Computed values

crystalline SiO2 in the α-cristobalite form, (101) face, with 4.9 F atoms/nm², ligand transfer F* + SiF2Cl2 → Cl* + SiF3Cl, which hands Cl to a top Si atom (originally bonded to 3 O and 1 F), 1.63 nm² cell by r2SCAN+rVV10 (remark: this method missed its lab check on barriers) => activation energy Ea, referenced to the adsorbed state 1.97 eV, relative energy of the transition state, with the separated reactants as zero 1.61 eV, reverse barrier from the adsorbed products 1.83 eV, max_(i<j) (Ej − Ei) along the reaction path, including desorption 1.97 eV
Ge(110) surface with its remaining dangling bonds terminated by H, reaction GeH3* + H* → GeH2* + H2(g) (elimination from an adsorbed fragment; the group's H leaves with the other site's H) at two bonded surface atoms (Ge-GeH3 and Ge-H), 1.36 nm² cell by RPBE//r2SCAN+rVV10 (remark: not checked against measurements) => forward activation energy 1.65 eV
Si(111)-(2×2) in the adatom/rest-atom reconstruction, adsorbate-free, etch step SF4(g) → F (on 1 Si) + SF3 (on 1 Si) (SF4 breaking its S-F bond), 1.54 nm² cell by HSE06-D3(BJ)//r2SCAN+rVV10 (remark: not checked against measurements) => activation energy Ea, referenced to the adsorbed state 0.21 eV, relative energy of the transition state, with the separated reactants as zero -0.25 eV, activation energy of the reverse reaction 3.67 eV
hydroxylated α-Al2O3 (0001) with a bridging OH density of 15.3 nm⁻², reaction O-Al(iBu)2* + H2O → O-Al(iBu)(OH)* + isobutane (co-reactant's ligand exchange; following O-H* + Al(iBu)3 → O-Al(iBu)2* + isobutane; the grafted Al is bonded to one O and one OH of the surface), 1.37 nm² cell by RPBE//r2SCAN+rVV10 (remark: r2SCAN+rVV10 missed its lab check on barriers) => forward barrier from the adsorbed state 0.75 eV, energy of the activated complex with the isolated reactants taken as zero 0.51 eV, reverse barrier from the adsorbed products 2.43 eV